DFT results

Q: What does r2SCAN+rVV10//rev-vdW-DF2 give for CH3C/δ-Ni2Si(100), Ni-terminated surface (lattice constants c > a > b) (surface cell area 1.05 nm²) (remark: not checked against measurements; lies above a mixture of thinner and denser layers in rev-vdW-DF2)?
A: The adlayer formation energy per adsorbate at 3.8/nm², with gaseous CH4 and H2 as reference states is 2.40 eV and the adlayer formation energy per adsorbate at 6.7/nm², with gaseous CH4 and H2 as reference states is 2.56 eV.

Task: estimate the r2SCAN+rVV10 result for a vacuum-separated HfO2 (010) slab containing 6 cation layers and constructed from the monoclinic structure (space group P21/c) (1x2 slab supercell without adsorbates) (remark: not checked against measurements).
Answer: ⟨dM–O⟩ for surface μ_2-O 1.98 Å, average Bader charge of 2-fold coordinated surface O -1.24 e, ⟨dM–O⟩ for surface μ_4-O 2.22 Å and average Bader charge of 4-fold coordinated surface O -1.37 e

Q: What does RPBE on r2SCAN geometries give for a recoiling Si atom in SiGe in F-43m (bonded to 4 Ge, 144-atom cell at 0 K, kicked about 3° off [111], 3° from pointing at a bonded neighbour, on a line that passes 0.1 Å from the Ge atom 2.4 Å ahead, one trajectory after a recoil of 15.7 eV) (remark: not checked against measurements)?
A: The total formation energy of the relaxed residual defects is 5.50 eV.

Q: What does r2SCAN-D4//PBE0-D3(BJ) give for the gas-phase reaction Se(iPr)2 → SeH(iPr) + propene (remark: not checked against measurements)?
A: The Δ‡H at 298 K (one step) is 212.4 kJ mol⁻¹.

Q: What does r2SCAN + Boltzmann transport with a constant relaxation time give for La3MgBi5 in P63/mcm (r2SCAN structure) (remark: this method missed its lab check on Hall coefficients for a constant mean free path; without dispersion, so weakly bound layers or chains may lie too far apart; a component's sign depends on the scattering that is assumed)?
A: The normal Hall coefficient at 295 K (low field along a, negative for n-type conduction) is 2.91 ×10⁻¹⁰ m³/C, the low-field ordinary Hall coefficient RH at 295 K for B ∥ c is 30.6 ×10⁻¹⁰ m³/C and the orientation-averaged normal Hall coefficient at 295 K (low field, negative for n-type conduction) is 12.1 ×10⁻¹⁰ m³/C.

Task: estimate the r2SCAN+rVV10 result for a vacuum-separated Hf0.5Zr0.5O2 (-101) slab containing 8 cation layers and constructed from the monoclinic structure (space group P21/c) (Hf and Zr on alternating planes, each surface covered with 3 NH3 per 35 Å² cell) (remark: not checked against measurements).
Answer: mean cation–anion bond length in cation layer 1 (numbered from the surface, average of the two faces) 2.139 Å, mean cation–anion bond length in cation layer 2 (numbered from the surface, average of the two faces) 2.137 Å, mean cation–anion bond length in cation layer 3 (numbered from the surface, average of the two faces) 2.135 Å and mean cation–anion bond length in cation layer 4 (numbered from the surface, average of the two faces) 2.134 Å

Task: estimate the RPBE//r2SCAN+rVV10 result for the removal of one surface atom as RuO4(g) on O/Ru(0001) with 11.9 O atoms nm⁻² adsorbed on the originally clean surface (0.76 nm² surface cell) (remark: not checked against measurements; an upper bound).
Answer: ΔE_rem (minimum over sites found, any ligands supplied by the surface) 4.91 eV

Task: estimate the PBEsol on HSE06 geometries result for the V_N–Ge_Si center in β-silicon nitride (charge -2, spin 1/2, on the N site with 3 Si at a mean 1.74 Å, about Cs symmetry, nucleus: Si with 4 N at 1.72 to 1.75 Å, 5.16 Å from the atom with the most spin, mean of 2 alike).
Answer: atomic spin population (Voronoi partitioning) 0.008 electrons

Task: estimate the r2SCAN+rVV10//rev-vdW-DF2 result for AlH3(N(CH3)3) surface species on Al/Rh-terminated RhAl(110) (remark: the same calculation in rev-vdW-DF2 missed its lab check).
Answer: adsorption energy E_ads (negative = bound) -3.62 eV and ΔEf [Al(s), CH4(g), NH3(g), H2(g) reference] -0.70 eV

Task: estimate the HSE06 on r2SCAN geometries result for a Ga atom (neighbours O at 1.81, 1.83 and 1.83 Å; nearest metal In at 3.02 Å; 2.05 Å from the defect) at an O vacancy (charge +1; the missing O was bonded to 2 In, 1 Ga and 1 Zn; nearest metals Ga at 2.1 Å, In at 2.1 Å, Zn at 2.6 Å, In at 2.6 Å and Zn at 3.5 Å) in low-density a-InGaZnO4 (ρ = 4.75 g/cm³) (remark: a learned potential made the glass; this form is never the stable one in HSE06).
Answer: s-channel spin population in the atom's projector augmented-wave sphere 0.031 electrons, p-projected spin density integrated over the atomic PAW sphere 0.034 electrons and d-projected spin population within the atomic PAW sphere 0.014 electrons

Task: estimate the PBE0-D3(BJ) on r2SCAN+rVV10 geometries result for the reaction Al-O + CH3OH → Al-OCH3 + H-O of one molecule with one Al-O bond in amorphous phase of Al2O3 (attack on Al bonded to 5 O, cleaving one typical 1.77 Å bond to O that links 3 Al, at 127° and 130° to that bond) (remark: the same calculation in r2SCAN+rVV10 missed its lab check on reaction energies; a learned potential made the glass; other bonds change too; the search is unsure in glasses with a metal; the molecule splits at another bond first).
Answer: energy of reaction from the separated gas molecule and glass, negative when energetically favored 1.95 eV

Q: What does r2SCAN+rVV10 give for the AbA-BaB-AbA polytype of 3-layer MoS2 (sites labeled bottom to top, uppercase for anions and lowercase for cations)?
A: The in-plane lattice parameter a constrained to the monolayer value is 3.171 Å.

Q: What does transition-state theory on ωB97M-V//r2SCAN+rVV10 give for tetrakis(tert-butoxo)hafnium adsorbed on amorphous WO3, OH coverage 4.1 nm⁻² (native WOx model) (1.46 nm² supercell) (remark: not checked against measurements; one patch of a glass that a learned potential made)?
A: The Arrhenius activation energy for molecular desorption (250 °C) is 1.45 eV, the log10 of the rate constant for non-dissociative desorption in s⁻¹ at 150 °C is 3.6, the log10 of the rate constant for non-dissociative desorption in s⁻¹ at 250 °C is 6.9, the log10 of the rate constant for non-dissociative desorption in s⁻¹ at 350 °C is 9.2 and the log10 of the rate constant for non-dissociative desorption in s⁻¹ at 450 °C is 10.8.

Task: estimate the rev-vdW-DF2//r2SCAN+rVV10 result for the etch step (*O)3Sn(OH) + HCl(g) → (*O)3SnCl + H2O(g) (HCl replacing OH; Sn in place of the reacting Si atom) on single-silanol-terminated (101) surface of α-cristobalite SiO2 with a hydroxyl density of 4.9 nm⁻² (1.63 nm² surface cell) (remark: not checked against measurements).
Answer: E_ads = E(surface + reactant) − E(surface) − E(reactant) -0.39 eV, energy of the separated products relative to the separated reactants -0.49 eV, final-state energy relative to the separated reactants (products still adsorbed) -1.07 eV and energy required to desorb the volatile reaction product 0.58 eV

Q: What does r2SCAN+rVV10 give for single Ag atom on a pristine graphene monolayer without a substrate (adsorption minimum, periodically repeated 72-atom sheet)?
A: The work function of the face carrying the atom is 4.35 eV.

Task: estimate the r2SCAN result for an O atom (neighbours Ga at 1.84 Å (which has 5 O), In at 2.08 Å (6 O), In at 2.14 Å (6 O)) in amorphous mixed oxide of indium, gallium and zinc in the atomic proportions 3:1:1 (undefected host, quenched structure no. 1) (remark: not checked against measurements; a learned potential made the glass).
Answer: initial-state O 1s core-level binding energy shift relative to the O average in the defect-free film -0.41 eV

Q: What does r2SCAN give for an O atom (bonded to 2 In and 2 Zn; 2.74 Å from the defect) at an O vacancy holding one H (charge -1; as H on metal; the missing O was bonded to 2 In and 1 Zn; nearest metals In at 1.6 Å, In at 1.8 Å, Zn at 2.3 Å, In at 3.2 Å and In at 3.3 Å) in amorphous In-Zn oxide (In:Zn = 1:1) (remark: not checked against measurements; a learned potential made the glass; the structure isn't a minimum in HSE06; it may ionize in a larger cell; metals trap two of the electrons, and in HSE06 such forms are almost never as stable as charge +1; without the cell's charged background, about 0.2 eV higher per unit of positive charge; with the core hole its sign may differ)?
A: The initial-state O 1s core-level binding energy shift relative to the O average in the defect-free film is 0.08 eV and the initial-state contribution to the O 1s binding energy shift, referenced to the same atom with no defect present is 0.14 eV.

Task: estimate the r2SCAN+rVV10 result for rocksalt-structured AlN with 4.17% of its cation sites taken by Sr and 4.17% by Sn (stress-free, Al44Sr2Sn2N48 SQS supercell, one configuration) (remark: this method missed its lab check).
Answer: energy relative to the wurtzite phase 404.2 meV per formula unit

Task: estimate the r2SCAN+rVV10//rev-vdW-DF2 result for CH3C(C)CH3(ads) on Ir(111) (remark: the same calculation in rev-vdW-DF2 missed its lab check).
Answer: formation energy relative to CH4(g) and H2(g) 2.33 eV

Task: estimate the rev-vdW-DF2 result for the band of the Al-N stretch of NH2 bonded to Al (mixed with the rock of NH2 bonded to Al; motion of the slab's own bonds; the higher in wavenumber of 2 such; one mode per cell) at the reacting site before the step N-H* + MoO2Cl2 → N-MoO2Cl* + HCl on (10-10) surface of AlN with one NH2 group bonded to each outermost aluminum and one hydrogen atom to each outermost nitrogen (cell area 0.9 nm²).
Answer: ⟨d⟩ of the stretching bonds 1.844 Å

Q: What does RPBE//r2SCAN+rVV10 give for the reaction Al(iBu)3 → C12H26Al* + H* (by C-H scission; Al(iBu)3 = triisobutylaluminium) on bare W(110) (1.48 nm² cell) (remark: not checked against measurements)?
A: The annealed-surface reaction energy, separated reactants to adsorbed products is -0.97 eV.

Q: What does PBE0-D3(BJ)//ωB97X-D3(BJ) give for the electron-induced heterolytic cleavage IrH2 → IrH⁺ + H⁻ in the gas phase (remark: not checked against measurements)?
A: The thermodynamic threshold energy at 0 K is 11.21 eV.

Q: What does CCSD(T)//ωB97X-D3(BJ) give for the appearance of Cl⁺ from gaseous NiCl2(NH3) under electron impact (co-products: NiCl(NH3) + 2 e⁻) (remark: not checked against measurements)?
A: The thermodynamic threshold energy at 0 K is 16.11 eV.

Task: estimate the transition-state theory on ωB97M(2)//PBE0-D3(BJ) result for the gas-phase reaction TiH(NMe2)3 → Ti(NMe2)2 + HNMe2 (remark: not checked against measurements; the saddle lies below the separated products; the program warned about an electronic state; the products need a change of spin).
Answer: log10 of the high-pressure-limit rate constant in s⁻¹ at 200 °C -9.4, log10 of the high-pressure-limit rate constant in s⁻¹ at 300 °C -5.4 and log10 of the high-pressure-limit rate constant in s⁻¹ at 400 °C -2.5